{"compound": "Ba2Pd4AuSb3", "space_group": "P-4m2", "method": "AM05", "ΔEf [eV/atom]": -0.73}
{"compound": "Mn4GaC2As", "space_group": "P-6m2", "method": "r2SCAN meta-GGA", "remark": "doubtful: two programs disagree under PBEsol", "ΔEf [eV/atom]": -0.12}
{"compound": "MnRh2WO8", "space_group": "P2/m", "method": "r2SCAN meta-GGA", "ΔEf [eV/atom]": -1.63}
{"compound": "MgZnGeO4", "space_group": "Cm", "method": "WC", "remark": "doubtful: it includes the strain energy of another functional's geometry", "ΔEf [eV/atom]": -1.89}